Calculated properties

formula & system & theory & remark & desorption energy (E_des) of the etch product [eV] \\
\hline
β-ZrF4(100) & reaction Zr(OH)* + 3 F* → Zr vacancy + ZrF3(OH)(g) at a top Zr atom (originally bonded to 6 F), 1.54 nm² cell & RPBE//r2SCAN+rVV10 & not checked against measurements & 0.87 \\
GaF3(01-12) at its sixfold site & reaction Ga(TMEDA)* + 3 F* → Ga vacancy + GaF3(TMEDA)(g) (TMEDA = tetramethylethylenediamine) at a top Ga atom (originally bonded to 6 F), 2.01 nm² cell & r2SCAN+rVV10 & not checked against measurements & 5.67 \\
fluorinated (-111)-oriented slab of monoclinic ZrO₂ with 18.0 × 10¹⁴ fluorine atoms per cm² & reaction Zr(tfac)3* + F* → Zr vacancy + ZrF(tfac)3(g) (tfac = trifluoroacetylacetonate) at a top Zr atom (originally bonded to 6 F; already out on the surface, 6.4 Å from its lattice site), reconstructed surface, 1.33 nm² cell & RPBE//r2SCAN+rVV10 & not checked against measurements; crowded by its periodic images; includes a rearrangement of the surface; the surface has many rebuilt forms, and lower ones may exist; the surface is metastable, as it has a lower form & -0.28 \\
CuBr(110) & reaction Cu(CO)* + Br* → Cu vacancy + CuBr(CO)(g) at a top Cu atom (originally bonded to 3 Br), 1.78 nm² cell & RPBE//r2SCAN+rVV10 & not checked against measurements; the whole slab distorted, so it may not be the real surface & 0.33 \\
β-ZrF₄ (-111) surface & reaction Zr(NMe2)2* + 2 F* → Zr vacancy + ZrF2(NMe2)2(g) at a top Zr atom (originally bonded to 6 F), simulation cell with a 1.80 nm² cross-section parallel to the surface & HSE06-D3(BJ)//r2SCAN+rVV10 & not checked against measurements; a state may be metastable & 2.67 \\
bare β-Ga2O3(010) & reaction GaCl3(NMe3)* + 3 H* (on O) → Ga vacancy holding 3 H + GaCl3(NMe3)(g) at a top Ga atom (originally bonded to 3 O), 1.37 nm² cell & ωB97M-V//r2SCAN+rVV10 & not checked against measurements; a state may be metastable; the surface is metastable, as it has a lower form & 2.89 \\
(110) face of alpha-PdCl₂ & reaction Pd(CH3CN)2* + 2 Cl* → Pd vacancy + PdCl2(CH3CN)2(g) at a top Pd atom (originally bonded to 4 Cl), simulation cell with a 1.55 nm² cross-section parallel to the surface & r2SCAN+rVV10 & not checked against measurements; a state may be metastable & 3.20 \\
SrF2(111) & reaction Sr(HCOO)2* → Sr vacancy + Sr(HCOO)2(g) at a top Sr atom (originally bonded to 7 F), 1.29 nm² cell & rev-vdW-DF2//r2SCAN+rVV10 & not checked against measurements & 5.16 \\
NiCl2(10-14) with one added NiCl2 unit & reaction Ni(Me2amd)2* → Ni(Me2amd)2(g) (Me2amd = N,N'-dimethylacetamidinate) at the added Ni atom (originally bonded to 4 Cl), 1.44 nm² cell & rev-vdW-DF2//r2SCAN+rVV10 & not checked against measurements; another spin state is close in energy; its electronic state is in doubt & 2.45 \\
ScF₃(100) at its fivefold site & reaction Sc(NH2)* + 2 F* → Sc vacancy + ScF2(NH2)(g) at a top Sc atom (originally bonded to 5 F), simulation cell with a 1.62 nm² cross-section parallel to the surface & HSE06-D3(BJ)//r2SCAN+rVV10 & not checked against measurements; includes a rearrangement of the surface; the vacancy's form may be peculiar to r2SCAN+rVV10 & 6.03 \\
LiF(100) & reaction Li(DME)* + F* → Li vacancy + LiF(DME)(g) (DME = 1,2-dimethoxyethane) at a top Li atom (originally bonded to 5 F), 1.18 nm² cell & rev-vdW-DF2//r2SCAN+rVV10 & not checked against measurements & 3.20 \\
(110) CuCl surface & reaction Cu(OH)* → Cu vacancy + Cu(OH)(g) at a top Cu atom (originally bonded to 3 Cl), simulation cell with a 1.60 nm² cross-section parallel to the surface & ωB97M-V//r2SCAN+rVV10 & not checked against measurements; the whole slab distorted, so it may not be the real surface & 2.99 \\